## Ba2Ag4AuZn3 [P-4m2]
r2SCAN results
400–700 nm absorption cross section per volume of a sphere in water in the small-particle limit: 26 μm²/μm³
700–1350 nm absorption cross section per volume of a sphere in water in the small-particle limit: 5.2 μm²/μm³

## intermetallic In14GaBi [P4/mmm, no. 123]
r2SCAN results
400–700 nm absorption cross section per volume of a sphere in water in the small-particle limit: 4.4 μm²/μm³
700–1350 nm absorption cross section per volume of a sphere in water in the small-particle limit: 1.1 μm²/μm³

## intermetallic Ba3Pd2Ag7 [R-3m, no. 166]
r2SCAN results
400–700 nm absorption cross section per volume of a sphere in water in the small-particle limit: 28 μm²/μm³
700–1350 nm absorption cross section per volume of a sphere in water in the small-particle limit: 6.5 μm²/μm³

## intermetallic RuIrZn6 [Pmm2, no. 25]
r2SCAN results
400–700 nm absorption cross section per volume of a sphere in water in the small-particle limit: 15 μm²/μm³
700–1350 nm absorption cross section per volume of a sphere in water in the small-particle limit: 4.5 μm²/μm³

## Ti3RhPdIn3 [P-6]
r2SCAN results
400–700 nm absorption cross section per volume of a sphere in water in the small-particle limit: 14 μm²/μm³
700–1350 nm absorption cross section per volume of a sphere in water in the small-particle limit: 4.3 μm²/μm³

## lanthanum titanium iridium germanide La2TiIr3Ge4 [P-4m2, no. 115]
r2SCAN results
400–700 nm absorption cross section per volume of a sphere in water in the small-particle limit: 18 μm²/μm³
700–1350 nm absorption cross section per volume of a sphere in water in the small-particle limit: 6.2 μm²/μm³

## intermetallic Sr2Pt3Zn4 [Cmce, no. 64]
r2SCAN results
400–700 nm absorption cross section per volume of a sphere in water in the small-particle limit: 20 μm²/μm³
700–1350 nm absorption cross section per volume of a sphere in water in the small-particle limit: 5.6 μm²/μm³

## calcium ruthenium gallium carbide CaRu2Ga2C [P4/mmm, no. 123]
r2SCAN results
400–700 nm absorption cross section per volume of a sphere in water in the small-particle limit: 17 μm²/μm³
700–1350 nm absorption cross section per volume of a sphere in water in the small-particle limit: 5.4 μm²/μm³

## RhGeO4 [I4_1md, no. 109]
r2SCAN results
400–700 nm absorption cross section per volume of a sphere in water in the small-particle limit: 7.8 μm²/μm³
700–1350 nm absorption cross section per volume of a sphere in water in the small-particle limit: 9.1 μm²/μm³

## intermetallic Ca5Cu2Sn5 [Immm, no. 71]
r2SCAN results
400–700 nm absorption cross section per volume of a sphere in water in the small-particle limit: 14 μm²/μm³
700–1350 nm absorption cross section per volume of a sphere in water in the small-particle limit: 8.3 μm²/μm³

## TiTa4B6 [Cmmm]
r2SCAN results
400–700 nm absorption cross section per volume of a sphere in water in the small-particle limit: 14 μm²/μm³
700–1350 nm absorption cross section per volume of a sphere in water in the small-particle limit: 4.8 μm²/μm³

## Ni2BeSi2 [P-3m1]
r2SCAN results
400–700 nm absorption cross section per volume of a sphere in water in the small-particle limit: 12 μm²/μm³
700–1350 nm absorption cross section per volume of a sphere in water in the small-particle limit: 9.6 μm²/μm³

## cubic TmH2
r2SCAN results
400–700 nm absorption cross section per volume of a sphere in water in the small-particle limit: 7.1 μm²/μm³
700–1350 nm absorption cross section per volume of a sphere in water in the small-particle limit: 35 μm²/μm³

## titanium copper antimonide Ti5CuSb3 [P6_3/mcm, no. 193]
r2SCAN results
400–700 nm absorption cross section per volume of a sphere in water in the small-particle limit: 17 μm²/μm³
700–1350 nm absorption cross section per volume of a sphere in water in the small-particle limit: 5.5 μm²/μm³

## intermetallic Sc3Pd2Ag3 [P-62m, no. 189]
r2SCAN results
400–700 nm absorption cross section per volume of a sphere in water in the small-particle limit: 25 μm²/μm³
700–1350 nm absorption cross section per volume of a sphere in water in the small-particle limit: 6.0 μm²/μm³

## intermetallic MgZr2Ga2 [P4/mbm, no. 127]
r2SCAN results
400–700 nm absorption cross section per volume of a sphere in water in the small-particle limit: 16 μm²/μm³
700–1350 nm absorption cross section per volume of a sphere in water in the small-particle limit: 4.1 μm²/μm³